Simulation summary

| formula | symmetry | system | functional | remark | result |
|---|---|---|---|---|---|
| AlN | - | Al-site vacancy (VAl), charge 0, spin 3/2, about C3v symmetry, nucleus: Al with 4 N at 1.89 to 1.91 Å, 5.94 Å from the atom with the most spin | r2SCAN on HSE06 geometries | the isotropic part lacks core polarization | isotropic ²⁷Al HFCC 1.14 MHz; ²⁷Al dipolar hyperfine coupling b (A∥ = a_iso + 2b) 0.13 MHz |
| non-crystalline Hf2Si2O5N2 | - | reaction Si-N + HF → Si-F + H-N of one molecule with one Si-N bond, at one 1.68 Å bond picked as typical, with the attacked Si bonded to 3 O and 1 N, and the leaving N to 2 Si and 1 Hf at angles of 117° and 121° to the bond | r2SCAN+rVV10 | a learned potential made the glass | calculated band gap at Γ of the host cell before the molecule is added 3.23 eV |
| a-InGaZnO4 at a low density of 5.53 g/cm³ | - | Ga atom (bonded to 4 O; 3.93 Å from the defect) at an O vacancy holding one H (charge +1; as H on metal; the missing O was bonded to 1 In and 2 Zn; nearest metals Zn at 1.5 Å, Zn at 1.6 Å, In at 2.5 Å, Ga at 2.9 Å and Zn at 3.4 Å) | LAK on r2SCAN geometries | such values missed their lab check; a learned potential made the glass | ⁷¹Ga quadrupolar coupling constant C_Q -15.0 MHz |
| transfer of one hydrogen atom from NH3* to the surface, leaving NH2*, on Mo(110) initially covered with 2.3 Cp rings/nm² | - | 1.75 nm² of surface per periodic cell | rev-vdW-DF2 | this method missed its lab check on clean surfaces' barriers; the clean surface's cell may differ in width | change in transition-state energy from the clean surface, with both energies relative to the gas 0.16 eV |
| Ir | #225 | substitutional Sn (Ir site) at the 1/2⟨110⟩ dislocation of edge character, slip vector 1/2⟨110⟩ on (111), line sense along ⟨112⟩, one defect per 9.4 Å of dislocation length | RPBE on PBEsol geometries | the same calculation in r2SCAN missed its lab check in other metals | dislocation binding energy Eb (Eb > 0 means attraction) 1.35 eV |
| process AsHCl2(g) + e⁻ → AsCl2(g) + H⁺(g) + 2e⁻ | - | - | r2SCAN-D4//ωB97X-D3(BJ) | not checked against measurements | reaction threshold energy from thermochemistry at 0 K 16.27 eV |
| wurtzite Zn0.67Mg0.33O with uncompensated vacancies on 6.25% of the O sites | - | stress-free, one quasi-random Zn32Mg16O45 cell | DFT-LDA | not checked against measurements | a-axis lattice parameter 3.174 angstrom; lattice parameter c 5.047 angstrom |
| hydroxylated α-Al2O3(0001), with 15.3 bridging OH per nm² | - | ordered monolayer of the aminosilane C22H49NSi (O-H* + R-SiMe2(NMe2) → O-SiMe2R* + HNMe2, R = octadecyl), 3.41 molecules per nm², 2 per cell | rev-vdW-DF2 | not checked against measurements | grafting energy per molecule from the vapour onto the ungrafted surface (favourable when negative) -0.74 eV; area-normalised energy of reaction between the uncoated substrate and the vapour (negative when exothermic) -2.5 eV/nm² |
| amorphous In-Ga-Zn oxide (In:Ga:Zn = 2:1:1) | - | In atom (bonded to 6 O; 3.92 Å from the defect) at an O vacancy holding one H (charge +1; as H on metal; the missing O was bonded to 3 In and 1 Ga; nearest metals In at 2.0 Å, Ga at 2.0 Å, In at 2.7 Å, In at 3.3 Å and Ga at 3.6 Å) | HSE06 on r2SCAN geometries | such values missed their lab check, which had only other elements; a learned potential made the glass | ¹¹⁵In C_Q 213 MHz |
| Ti5Si3 | P63/mcm | dissolved Mo, rich limits set by the pure elements or spontaneous vacancies, ignoring other compounds | r²SCAN | this method missed its lab check; this route is in doubt | Q (V_Ti mechanism, equilibrium, Ti-rich, from the most stable site) 6.01 eV; Si-rich equilibrium activation enthalpy of diffusion via V_Ti, with its most stable site as the zero of energy 4.70 eV |
| HfCl4⁻ formation through loss of neutral NH3 in DEA to gaseous HfCl4(NH3) | - | - | B2GP-PLYP-D3(BJ)//ωB97X-D3(BJ) | not checked against measurements | reaction threshold energy from thermochemistry at 0 K -0.07 eV |
| GaAs | - | Ga antisite on the As site (GaAs), charge +1, spin 3/2, about Td symmetry, nucleus: As with 4 Ga at 2.45 Å, 8.03 Å from the atom with the most spin, mean of 12 alike | HSE | the ground state is unsure; the isotropic part lacks core polarization; in a test radical the isotropic part was over 25% off the all-electron value | ⁷⁵As isotropic hyperfine coupling constant a_iso 4.92 MHz; axial hyperfine interaction parameter b for ⁷⁵As (where A∥ = a + 2b) 2.05 MHz |
| gas-phase dissociation SnH3Ph⁺ → SnH3⁺ + Ph | - | - | ωB97M-V//ωB97X-D3(BJ) | not checked against measurements | ΔE_diss(0 K) 2.03 eV |
| bare Ru(0001) | - | acetylacetone (enol) adsorbed, 1.01 nm² cell | r2SCAN+rVV10 | - | dipole moment change per cell upon adsorption (positive end outward = positive) 0.64 e Å; adsorption-induced change in work function, ΔW -1.20 eV; adsorption-energy ZPE correction -0.07 eV; entropy change on adsorption (harmonic approximation, 250 °C, 1 bar) -228 J/(mol K) |
| dissociation of adsorbed Al(N(CH3)2)Cl2 into adsorbed Al(N(CH3)2)Cl and Cl on Al/Ir-terminated IrAl(110) | - | - | harmonic transition-state theory on optB88-vdW//rev-vdW-DF2 | the same calculation in rev-vdW-DF2 missed its lab check on barriers | log10 kf(200 °C) in s⁻¹ 9.8; log10 kf(300 °C) in s⁻¹ 10.4; log10 kf(400 °C) in s⁻¹ 10.8; base-10 logarithm of the per-site reverse rate constant in s⁻¹ at 300 °C and unit coverages 10.0; log10 of the reaction probability per incident gas molecule at 300 °C 0.0 |
| process H2O2(g) + e⁻ → HO2(g) + H⁺(g) + 2e⁻ | - | parent molecule: hydrogen peroxide | ωB97M-V//ωB97X-D3(BJ) | - | reaction threshold energy from thermochemistry at 0 K 17.03 eV |
| β-Si3N4(0001) with NH2 and NH coverages of 6.0 and 6.0 nm⁻² | - | band of the C-C stretch of CH bonded to two C and Hf (the higher in wavenumber of 2 such; 2 modes per cell) at the reacting site after the step N-H* + HfCp(NMe2)3 → N-Hf(C5H5)(NMe2)2* + HNMe2, cell covering 1.5 square nanometres | GGA-PBEsol | not checked against measurements; the product may have lower forms; rough, from few k-points | IR intensity per cell summed over both in-plane directions 2.4 km/mol |
| Si(100)-(2×1), with one H on each dimer atom | - | reaction Si-H* + RuCp2 → Si-Ru(C5H5)* + CpH (RuCp2 = bis(cyclopentadienyl)ruthenium), 1.18 nm² cell, gas at 10 Pa | transition-state theory on HSE06-D3(BJ)//r2SCAN+rVV10 | r2SCAN+rVV10 missed its lab check on sticking probabilities | log10 of the net rate per site in s⁻¹ at 150 °C, for this reaction in the absence of competing ones -15.2; log10 of the net rate per site in s⁻¹ at 250 °C, for this reaction in the absence of competing ones -11.5; log10 of the net rate per site in s⁻¹ at 350 °C, for this reaction in the absence of competing ones -9.4; log10 of the net rate per site in s⁻¹ at 450 °C, for this reaction in the absence of competing ones -7.9 |
| ordered In0.125Al0.875N | #8 | Ru substitutional on Al (RuAl), ordered-alloy cell, site 4b, N coordination number 4, mean interatomic distance to these N atoms 1.90 Å | r²SCAN | - | ruthenium Bader net charge at a total defect charge of +3 1.62 e; ruthenium Bader net charge at a total defect charge of +2 1.45 e; ruthenium Bader net charge at a total defect charge of +1 1.25 e; ruthenium Bader net charge at a total defect charge of 0 1.01 e; ruthenium Bader net charge at a total defect charge of -2 0.39 e |
| pair of neutral He and Zr atoms in vacuum | - | best candidate found for the electronic ground state | scalar-relativistic r2SCAN | - | HOMO energy at 1.3 Å -2.97 eV; HOMO energy at 1.4 Å -3.03 eV; HOMO energy at 1.5 Å -3.09 eV; HOMO energy at 1.6 Å -3.13 eV; HOMO energy at 1.8 Å -3.18 eV; HOMO energy at 2 Å -3.21 eV |
| monoclinic (P21/c) ZrO2 with Bi on 12.5% of the cation sites and compensating vacancies on 3.12% of the O sites | - | stress-free, one quasi-random Zr28Bi4O62 cell | GGA-PBEsol | not checked against measurements; the monoclinic phase is strongly distorted | shortest lattice parameter of the pseudocubic cell 5.204 angstrom; intermediate pseudocubic lattice parameter 5.219 angstrom; longest edge of the pseudocubic cell 5.407 angstrom |
| monoclinic HfO2 (P21/c) alloyed with In and Nb at 12.5% and 12.5% of the metal sites, respectively | - | cell and ions relaxed to zero stress, single Hf24In4Nb4O64 SQS cell | r2SCAN+rVV10 | - | monoclinic β angle 99.0 degrees; volume per cation site 34.16 Å³ |
| cleavage of the Si–N bond of the silicon nitride cluster model Si(NH2)2F-NHSiH3 by HF in aqueous solution | - | associative attack at 1 molar etchant, with 4 more water molecules included explicitly | LC-ωPBE-D3(BJ)/SMD//B3LYP-D4 | this method missed its lab check | free energy of adduct intermediate IM3 with respect to the isolated reactants at 25 °C -79.4 kJ/mol; ΔG(separated reactants → adduct Int4) at 25 °C -42.0 kJ/mol; free energy of intermediate 5 (adduct) at 25 °C with respect to the separated reactants -48.2 kJ/mol; ΔG(isolated reactants → TS6) at 25 °C with the Si-N bond breaking in TS6 -34.9 kJ/mol; relative Gibbs energy of the post-reaction complex (25 °C, separated reactants as zero) -69.2 kJ/mol |
| Zr3In | #221 | at the r2SCAN equilibrium geometry | LAK + Boltzmann transport with a constant mean free path | not checked against measurements | three-axis-averaged transverse orbital Δρ/ρ(0) at Bℓ = 100 T nm (ℓ the mean free path) 1.5 %; three-axis-averaged transverse orbital Δρ/ρ(0) at Bℓ = 1000 T nm (ℓ the mean free path) 33 %; longitudinal orbital magnetoresistance Δρ/ρ at Bℓ = 100 T nm, averaged over three axes 0.77 %; longitudinal orbital magnetoresistance Δρ/ρ at Bℓ = 1000 T nm, averaged over three axes 13 % |